Within rVV10, Bi substituting for Pt (site 2 of 2) in HfPt3S8 [C2/m] (1 in 9) (remark: doubtful) is found to have an energy of substitution of 1.0 eV.
Within SevenNet-0 (machine-learned potential), Hg substituting for Al (site 1 of 3) in MgLa2Zn3Al4 [C222] (1 in 12) is found to have an energy of substitution of 0.3 eV.
Within DFT-HSE06, Ge replacing Si (Ge_Si) (site 1 of 5) in CoNi4Si10 [C2/m] (substitution level 1/30) is found to have an energy of substitution of 0.6 eV.
Ti replacing Lu (Ti_Lu) in LuO2 [C2/m] (substitution level 1/8) was studied in PET-OMat-S (machine-learned potential), where its energy of substitution equals 1.9 eV.
Hg replacing In (Hg_In) in D022 InPd3 (substitution level 1/8) was studied in BEEF-vdW (remark: doubtful: it includes the strain energy of another functional's geometry), where its energy of substitution equals 1.4 eV.
As replacing Ge (As_Ge) (site 3 of 3) in ordered RhGe0.75Si0.25 [Pm] (substitution level 1/12) was studied in DFT-HSE06, where its energy of substitution equals -0.1 eV.
Rb replacing Sr (Rb_Sr) (6-fold site) in strontium orthovanadate (Sr3V2O8) [R-3m] (substitution level 1/12) was studied in DFT-r2SCAN, where its energy of substitution equals 5.8 eV.
Ge replacing In (Ge_In) in InO2Sc3 [Pmmn] (substitution level 1/4) was studied in PET-OMat-S (machine-learned potential), where its energy of substitution equals -0.2 eV.
Cu replacing Au (Cu_Au) (next to 10 Au and 2 Sc) in Au5Sc [P-62m] (substitution level 1/30) was studied in PET-MAD-S 1.6 (machine-learned potential), where its energy of substitution equals 0.1 eV.
Within DFT-PBEsol, Bi replacing Sn (Bi_Sn) in C2Nb4PSn [P-6m2] (substitution level 1/4) is found to have an energy of substitution of 0.9 eV.
Ge replacing Al (Ge_Al) (9-fold site) in Al5La3Ni [P31m] (substitution level 1/15) was studied in SevenNet-l3i5 (machine-learned potential), where its energy of substitution equals -0.9 eV.
Si replacing Ga (Si_Ga) (site 1 of 3) in AlGa3N3P [Pm] (substitution level 1/12) was studied in DFT-HSE06 (remark: doubtful: it includes the strain energy of another functional's geometry), where its energy of substitution equals 0.8 eV.